Simulation summary

Q: What does HSE06 give for YGe [C2/c]?
A: The density of states within about 0.4 eV of the Fermi energy is 0.499 states/eV per atom.

Q: What does r2SCAN+SOC give for a neutral C monovacancy (v_C) in VW3CN3 [P3m1] (supercell size: 32 atoms)?
A: The density of states within about 0.4 eV of the Fermi energy is 0.430 states/eV per atom.

Task: estimate the AM05 result for Ta substituting for Sc in Heusler ScPd2Sn [Fm-3m] (1 in 8).
Answer: density of states within about 0.4 eV of the Fermi energy 0.467 states/eV per atom

Task: estimate the r²SCAN result for a neutral La monovacancy (VLa) (5-fold site) in La2Sb [P4/nmm] (supercell size: 24 atoms).
Answer: density of states within about 0.4 eV of the Fermi energy 1.029 states/eV per atom